First-principles data

HSE06 predicts that CuPSe₂ (P2₁/c) has a calculated electronic band gap of 1.04 eV. r2SCAN+rVV10 gives Sn₂GeO₆ (P2₁/c) a calculated electronic band gap of 2.06 eV. r2SCAN gives Pd5Cu2Ga (Pbam) a calculated electronic band gap of 0.00 eV. HSE06 predicts that InGaAs₂ (Pna2₁) has a calculated electronic band gap of 0.81 eV. Experiment gives Ga0.5In0.5As (alloy) a band gap of 0.8 eV (polycrystal, 100 K, direct, n = 5e16 to 2.5e18 cm-3, photoconductivity). GW (G0W0 from r2SCAN) gives Na10TaGaP6 (Pc) (start: r²SCAN) a calculated electronic band gap of 2.50 eV. HSE06 gives Sr₂MgN₂ (I4/mmm) a calculated electronic band gap of 0.31 eV. HSE06 with spin-orbit coupling gives SrSnAs₂ (R-3m) a calculated electronic band gap of 0.00 eV. HSE06 gives Pb₂HfO₄ (P4₂/mbc) a calculated electronic band gap of 3.24 eV. HSE06 gives CaSi₂Se₅ (Cmce) a calculated electronic band gap of 2.79 eV. HSE06 predicts that CsScF₄ (P-62m) has a calculated electronic band gap of 8.95 eV. HSE06 predicts that Cu₄Ti₃O₈ (R-3m) has a calculated electronic band gap of 1.90 eV. r2SCAN predicts that Na₂TiN₂ (C2/c) has a calculated electronic band gap of 2.09 eV.